DFT results

Q: What does DFT-LDA give for β-TeO3 (-3% (0001) biaxial strain, out-of-plane dimension fixed)?
A: The energy relative to the unstrained cell is 14.37 meV/atom and the mean in-plane stress, positive in tension is -7.434 GPa.

Task: estimate the r²SCAN+rVV10 result for TlNbOBr4 in No. 5 (strained +5.4% in shear between [010] and [100]).
Answer: energy relative to the unstrained cell 2.946 meV/atom and shear stress 0.645 GPa

Q: What does DFT-LDA give for 2H-ScCuO2 in No. 194 (-1% [1-100] uniaxial strain)?
A: The energy relative to the unstrained cell is 0.726 meV/atom and the uniaxial stress, positive in tension is -1.902 GPa.

Q: What does PET-MAD-S 1.6 (machine-learned potential) give for Ga3AlAs2Sb2 in No. 156 (biaxially strained by -3% in the (11-20) plane)?
A: The energy relative to the unstrained cell is 18.84 meV/atom and the mean in-plane stress, positive in tension is -4.006 GPa.